An In atom (with a share of the trapped electrons; neighbours O at 2.13, 2.26, 2.32, 2.33 and 2.60 Å; nearest metal In at 2.93 Å; 2.01 Å from the defect) at an O vacancy holding one H (charge -1; as H on metal; the missing O was bonded to 2 In, 1 Ga and 1 Zn; nearest metals In at 1.6 Å, In at 2.0 Å, Zn at 2.2 Å, Ga at 3.3 Å and Ga at 3.4 Å) in glassy InGaZnO₄ was studied in r²SCAN (remark: a learned potential made the glass; metals trap two of the electrons, and in HSE06 such forms are almost never as stable as charge +1), where its change in s-orbital occupation in the atomic sphere relative to the same atom in the defect-free structure equals 0.14. Within r²SCAN, an In atom (with a share of the trapped electrons; neighbours O at 2.11, 2.16 and 2.19 Å; nearest metal In at 2.77 Å; 4.14 Å from the defect) at interstitial H (charge -1; as a hydroxyl; nearest metals In at 2.4 Å, In at 2.5 Å, In at 2.6 Å, Ga at 2.9 Å and In at 2.9 Å) in amorphous ternary oxide containing indium and gallium in a mole ratio of 3 to 1 (remark: a learned potential made the glass; it may ionize in a larger cell; metals trap two of the electrons, and in HSE06 such forms are almost never as stable as charge +1) is found to have a change in s-orbital occupation in the atomic sphere relative to the same atom in the defect-free structure of 0.27. An In atom (with a share of the trapped electrons; neighbours O at 2.13, 2.17 and 2.24 Å; nearest metal Zn at 2.61 Å; 1.51 Å from the defect) at an O vacancy (charge 0; the missing O was bonded to 1 In, 1 Ga and 2 Zn; nearest metals In at 1.5 Å, Zn at 2.2 Å, Zn at 2.3 Å, Ga at 2.7 Å and Zn at 3.5 Å) in a-InGaZnO (In:Ga:Zn = 1:1:2) was studied in r²SCAN (remark: a learned potential made the glass), where its change in s-orbital occupation in the atomic sphere relative to the same atom in the defect-free structure equals 0.21.